Computed values

Q: What does r²SCAN give for orthorhombic zirconium ruthenium phosphide?
A: The electronic DOS in a window of about ±0.4 eV centered on the Fermi energy is 0.515 states/eV per atom.

Task: estimate the r²SCAN result for a neutral Sc vacancy in ScSn3 (P63/mmc) (24-atom cell).
Answer: electronic DOS in a window of about ±0.4 eV centered on the Fermi energy 0.515 states/eV per atom

Q: What does GGA-PBEsol give for a Sn substitutional on Ti in tetragonal Ti2ZrN3 (I4/mmm, #139) (1 in 10)?
A: The electronic DOS in a window of about ±0.4 eV centered on the Fermi energy is 0.378 states/eV per atom.

Q: What does MS2 give for AuCu3-type YSn3 (Pm-3m)?
A: The electronic DOS in a window of about ±0.4 eV centered on the Fermi energy is 0.460 states/eV per atom.

Task: estimate the GGA-PBE result for a neutral B-site vacancy in tetragonal dinickel boride (I4/mcm, #140) (24-atom cell).
Answer: electronic DOS in a window of about ±0.4 eV centered on the Fermi energy 0.747 states/eV per atom

Q: What does GGA-PBEsol give for trigonal MgAuGa (P31m, #157)?
A: The electronic DOS in a window of about ±0.4 eV centered on the Fermi energy is 0.298 states/eV per atom.

Q: What does optB88-vdW give for a neutral Si-site vacancy (site 3 of 4) in trigonal SnSi4C3Ge2 (P3m1, #156) (30-atom cell)?
A: The electronic DOS in a window of about ±0.4 eV centered on the Fermi energy is 0.244 states/eV per atom.

Q: What does r²SCAN give for alpha-molybdenum digermanide?
A: The electronic DOS in a window of about ±0.4 eV centered on the Fermi energy is 0.119 states/eV per atom.

Q: What does LDA give for a neutral native N interstitial in monoclinic Ta5NbN6 (Cm, #8) (24-atom cell)?
A: The electronic DOS in a window of about ±0.4 eV centered on the Fermi energy is 0.101 states/eV per atom.

Task: estimate the GGA-PBEsol result for In substituting for Cd in CdSnSb2 (R3m) (1 in 7).
Answer: electronic DOS in a window of about ±0.4 eV centered on the Fermi energy 0.226 states/eV per atom

Q: What does rev-vdW-DF2 give for cubic Nb3Ir (Pm-3n, #223)?
A: The electronic DOS in a window of about ±0.4 eV centered on the Fermi energy is 0.770 states/eV per atom.

Q: What does GGA-PBE give for a Ga substitutional on Al (next to 6 Al, 2 Co, 2 Rh and 4 Ru) in tetragonal Ru4RhCoAl6 (P4mm, #99) (16.7% Ga) (remark: doubtful)?
A: The electronic DOS in a window of about ±0.4 eV centered on the Fermi energy is 0.540 states/eV per atom.